DFT results

* C11H16NO5P [P21], (001) surface, ending in H over H and 2 C, from the bulk band edges: DFT-HSE06 EA 1.25 eV
* rock-salt BaTe [Fm-3m], Sb on Te's site, in the growth that favours it most: r2SCAN+rVV10 with HSE06 band edges E_f(q = +3, E_F = E_VBM) 0.80 eV, E_f(q = +2, E_F = E_VBM) 0.86 eV, E_f(q = +1, E_F = E_VBM) 0.58 eV, E_f(q = 0, E_F = E_VBM) 0.95 eV, E_f(q = -1, E_F = E_VBM) 1.98 eV
* Mg4P6ON12 [#217], (211) surface, terminated by a half-occupied layer of N over 2 P: DFT-r2SCAN vacuum work function 6.38 eV
* β-TeO3, (0001) surface, terminated by a half-occupied layer of O over Te, from the bulk band edges: DFT-HSE06 ionization potential 10.07 eV